monoclinic Al6TaTi4W (No. 12) by MACE-MPA-0 (machine-learned potential) → transverse sound velocity vt of the polycrystalline aggregate 3.175 km s⁻¹, Debye temperature from elastic wave velocities 420.2 K
orthorhombic BeS3Zn2 (No. 44), at 3 GPa by DFT (LDA) → computed E_gap 2.78 eV
half-Heusler CaLiP by DFT-PBEsol (remark: doubtful) → hole eff. mass (directional harmonic avg.) 2.268 m_e
tetragonal Ag2CdPbTe4 (No. 121) by HSEsol → lowest ω_opt(Γ) (< 0 if imaginary) 29.23 cm⁻¹
Sr2AlNbO6 (Fm-3m), +1.6% uniaxial strain along [110] by DFT-r2SCAN → computed smallest direct gap 3.422 eV
Ca2Rh3Co2B4 (Fmmm) by rev-vdW-DF2 → density of states within about 0.4 eV of the Fermi energy 0.365 states/eV per atom
trigonal Cd3S4Se2Sn3 (No. 156) by DFT-r2SCAN → incompressibility 66 GPa
BiSbTe2Br2 (Pm), on the lattice of BiSbTe2I2 by DFT (LDA) → computed smallest direct gap 1.068 eV
HfV2Al4 (I4/mmm) by DFT (LDA) → density of states within about 0.4 eV of the Fermi energy 0.600 states/eV per atom
Co3InN (Pm-3m) by BEEF-vdW → density of states within about 0.2 eV of the Fermi energy 0.569 states/eV per atom, DOS spin polarization near EF -43.86 %, maximum spin magnetic moment on a single atom 0.985 Bohr magnetons
Mg2Cd3Te5 (R3m), -3% biaxial strain in the (10-10) plane by DFT-HSE06 → c-axis length 54.70 Å, crystallographic density Dx 5.058 g/cc, mean nearest-neighbor separation 2.781 Å, shortest Te nearest-neighbour distance 2.757 Å, longest Te–neighbour distance in the first coordination sphere 2.826 Å, strain perpendicular to the (10-10) plane 2.961 %
orthorhombic GaInS2Se (No. 36), -1.5% uniaxial strain along [010] by rVV10 → computed smallest direct gap 1.056 eV
beta-O3Te, -4.5% biaxial strain in the (11-20) plane, other dimensions held by DFT-PBEsol → strain-induced change in total energy 51.07 meV atom⁻¹, average in-plane stress (tensile positive) -17.18 GPa
tetragonal BiHfTi2 (No. 123), on the lattice of Ti2TaBi by DFT-r2SCAN (remark: without LO-TO splitting) → top zone-centre optical mode 236 cm⁻¹
orthorhombic CaRh4Sn4Sr (No. 65), +1.5% uniaxial strain along [001] by DFT-r2SCAN → unit cell dimension a 6.220 Å, b lattice parameter 11.34 Å, c-axis length 6.325 Å, crystallographic density Dx 7.547 g/cc, mean nearest-neighbor separation 2.766 Å, shortest Sn nearest-neighbour distance 2.595 Å
orthorhombic BaCdO2 (No. 62), on the lattice of SrCdO2 by DFT-r2SCAN → lowest ω_opt(Γ) (< 0 if imaginary) 65.79 cm⁻¹, ε∞ (isotropic average) 4.676, static refractive index n(0) averaged over directions 2.163
trigonal Ga3Hg3I3SeTe2 (No. 157) by r2SCAN+D3(BJ) → cell volume per atom 32.1 Å3/atom
tetragonal Ge2Ni2PdPt (No. 99) by PET-OMat-S (machine-learned potential) → VRH shear modulus G 40.79 GPa, aggregate Young's modulus Y (VRH) 113.4 GPa, single-crystal elastic constant C11 201.3 GPa, single-crystal elastic constant C12 162.3 GPa, single-crystal elastic constant C13 135.0 GPa, single-crystal elastic constant C33 287.3 GPa
ThCdNAs (R-3m), +1.5% uniaxial strain along [11-20], other dimensions held by DFT-PBEsol → strain-induced change in total energy 2.337 meV atom⁻¹, applied uniaxial stress (σ > 0 for tension) 2.433 GPa
tetragonal AgAlCd2Te4 (No. 121) by MVS → computed smallest direct gap 2.407 eV
trigonal Br6KNaTe (No. 149), +1% uniaxial strain along [11-20], other dimensions held by DFT-r2SCAN → mean nearest-neighbor separation 2.820 Å, shortest Br nearest-neighbour distance 2.729 Å, longest Br–neighbour distance in the first coordination sphere 3.331 Å
MoSi2-type PdTi2 (No. 139), -2.25% uniaxial strain along [100], other dimensions held by DFT-r2SCAN (remark: without LO-TO splitting) → top zone-centre optical mode 328 cm⁻¹
rhombohedral ordered Sc0.5Ga0.5N (No. 160), on the lattice of ScAlN2 by optB88-vdW → computed E_gap 2.39 eV
monoclinic Cu2HgSSeSiTe2 (No. 8) by HISS → computed smallest direct gap 1.343 eV